- hexagonal PbS2 (lead(IV) sulfide) (P6_3mc, no. 186), fixed SnS2 cell: r2SCAN+rVV10 mean distance to the nearest neighbour 2.644 Å, mean distance from the Pb site to its 6 nearest neighbours 2.645 Å
- orthorhombic FeIr2Co (Pmmn, no. 59): r2SCAN magnetic moment 0.97 μB per atom
- tetragonal Li5PSe (P4/mmm, no. 123): HSE06 electron effective mass 0.44 electron masses
- Sr3Mn2O5 (Immm): SCAN+rVV10 density of states within about 0.2 eV of the Fermi level 0.127 states/eV per atom, spin polarisation near the Fermi level 16.13 %, largest spin moment on one atom 3.356 μB
- rhombohedral MgFeF6 (R-3, no. 148): PBEsol (remark: doubtful: the average over energy may be far from the value at the Fermi level itself, and can even change the other way) density of states within about 0.2 eV of the Fermi level 0.601 states/eV per atom
- monoclinic Ir2Pb5 (C2/c, no. 15): PET-OMat-S (machine-learned potential) shear modulus (Hill average) 15.93 GPa, Young's modulus (Hill average) 44.46 GPa, Poisson's ratio (Hill average) 0.396, longitudinal speed of sound in a polycrystal 2.629 km/s, transverse speed of sound in a polycrystal 1.092 km/s, elastic Debye temperature 125.4 K
- B2 TiAl (Pm-3m): HSE06 (remark: doubtful: the cell is unstable against strain in DFT) shear modulus (Hill average) 28.09 GPa, Young's modulus (Hill average) 78.31 GPa, elastic constant C11 124.9 GPa, elastic constant C12 122.5 GPa, elastic constant C44 87.91 GPa, Poisson's ratio (Hill average) 0.394; vs measured: TiAl (P4/mmm): shear modulus = 66 GPa, Young's modulus = 176 GPa; TiAl (γ, P4/mmm): Poisson's ratio = 0.238
- monoclinic Cd6STeSe4 (C2/m, no. 12): PBEsol density of states within about 0.4 eV of the Fermi level 0.337 states/eV per atom
- tetragonal TiW4 (I4/m, no. 87): PET-MAD-S 1.6 (machine-learned potential) volume 16.0 Å³ per atom
- monoclinic Y4Hf3Ti3O18 (Cm, no. 8): r2SCAN0 computed smallest direct gap 5.261 eV
- RuCoCuAl (P4mm), +4.5% shear strain between [001] and [110]: vdW-DF magnetic moment 0.34 μB per atom
- Zr2HfPdSi4 (Pm), +1.2% uniaxial strain along [100]: revTPSS density of states within about 0.2 eV of the Fermi level 0.502 states/eV per atom